* orthorhombic BaYAgSe₃ in Cmcm, No. 63, (110) face, 4.0 Å thick film: HSE12s (remark: doubtful: it includes the strain energy of another functional's geometry) specific surface energy 0.61 J/m²
* monoclinic In₅GaAs₃Sb₃ in Cm, No. 8, neutral vacant In site (Va_In) (site 1 of 5), cell size N_atoms = 36: r²SCAN average outward relaxation of the first-neighbor shell around the defect -0.339 angstrom, maximum change in position of a host atom 0.507 angstrom
* cubic Ra₂LuSbO₆ in Fm3̄m, No. 225, neutral O interstitial (Oᵢ), cell size N_atoms = 30: r²SCAN computed energy separation between the highest filled and lowest empty states 1.451 eV
* Fe₄Pd₄Ni₅, slab cut parallel to the (100) plane, ~9 Å thick, indexed on the ordered crystal's axes: HISS net spin moment 1.41 Bohr magnetons per atom
* Ga4AlN2P3 in R3m, (11-20) surface, 7.2 Å film: optB88-vdW EA 4.54 eV
* trigonal RaSb₂O₆ in P3̄1m, No. 162: LMBJ computed largest gap near E_F 4.940 eV, computed energy separation between the highest filled and lowest empty states 4.940 eV
* hexagonal Mg₃Pd in P6₃cm, No. 185, neutral Mg antisite on the Pd site (Mg_Pd), Pd-rich limit, 24-atom supercell: GGA-PBEsol E_f 2.79 eV
* monoclinic H₂Cu₃O₂F₄ in P2₁/c, No. 14, substitutional S on the O site (S_O), 1 out of 8: r²SCAN (remark: not the ground state) net spin magnetization integrated over the cell 12 μ_B, largest single-site spin moment (m_max) 0.762 μ_B